Computed values

## cuprite (Cu2O), Zn_Cu–N_O, charge state 0, C_3v symmetry
HSE06 at r²SCAN's lattice results
average distance between the defect N atom and 3 neighboring Cu atoms: 1.822 angstrom

## clean Ti(0001), Cl atom (in Cl4Mo; bonded to Mo, and to 3 Ti of the surface; one of 3 alike) of the adsorbed product of the step MoCl5 → MoCl4* + Cl*, at a coverage of 0.84/nm²
PBEsol ΔSCF on r²SCAN+rVV10 geometries results
remark: its lab check passed, but had no case like this; the product may have lower forms
Cl 2p3/2 binding energy (referenced to the Fermi level, calibrated to one measured line): 200.04 eV